formula, symmetry, system, method, remark, result
intermetallic Zr2Zn, #139, "neutral missing Zn atom, Zn-rich", r2SCAN, -, unrelaxed E_form 1.59 eV; net magnetic moment change Δμ 0.0 μB
barium yttrium silver sulfide (Ba2YAg5S6), #12, "neutral missing Ag atom, site 2a at 0 0 0, Ag-rich", r2SCAN, -, unrelaxed E_form 1.10 eV
Cs5U2S4ICl8, #71, "neutral missing Cl atom, site 8l at 0 0.24 0.14, Cl-rich", r²SCAN+rVV10, -, unrelaxed E_form 3.62 eV
NiAs-type IrSn, -, "neutral missing Sn atom, Sn-rich", r2SCAN, ends as Ir on Sn's site beside a vacancy of Ir, unrelaxed E_form 4.38 eV; net magnetic moment change Δμ 0.0 μB
magnesium molybdenum oxide (Mg3MoO6), #146, "neutral missing O atom, site 9b at 0.05 0.67 0.28, O-rich", r2SCAN, -, unrelaxed E_form 5.88 eV; net magnetic moment change Δμ 2 μB
calcium bismuth oxide (Ca4Bi2O9), #165, "neutral missing O atom, site 12g at 0.04 0.34 0.91, O-rich", r2SCAN, -, unrelaxed E_form 3.15 eV; net magnetic moment change Δμ 0.0 μB
Ba2Ag2CoO2Se2, #139, "neutral missing Se atom, Se-rich", r2SCAN, "Another defect let the crystal relax to a form that is 6 meV per atom lower, so the crystal is unstable at 0 K", unrelaxed E_form 2.84 eV; net magnetic moment change Δμ 0.0 μB
SrBi6O4(PO4)4, #2, "neutral missing Sr atom, Sr-rich", r2SCAN, -, unrelaxed E_form 11.68 eV; net magnetic moment change Δμ 1.9 μB